Simulation summary

compound	space group	case	functional	remark	result
calcite-type aluminum orthoborate	-	temperature: 300	r²SCAN	-	LTC in the direction of easiest heat flow at room temperature from the phonon Boltzmann equation at the r2SCAN level 45.21 W/(m·K); average LTC at room temperature excluding isotope scattering, from r2SCAN Boltzmann transport calculations 44.95 W/(m·K); proportion of heat-carrying phonon scattering due to four-phonon interactions in an r2SCAN BTE calculation at room temperature 3.0 %; phonon mean free path at 50% cumulative lattice thermal conductivity at room temperature (BTE, r2SCAN) 36.6 nm; BTE-calculated LTC along the a axis at room temperature using r2SCAN 45.21 W/(m·K); lattice contribution to the thermal conductivity along b at room temperature (Boltzmann transport, r2SCAN meta-GGA) 45.21 W/(m·K)
tin tungstate	P2/c, monoclinic	-	r2SCAN+U with independent particles and r2SCAN+U's gap, where absorption reaches 1 per μm	by direct transitions alone, 0.06 eV above the indirect gap	optical absorption edge taken at α = 1 μm⁻¹ 2.59 eV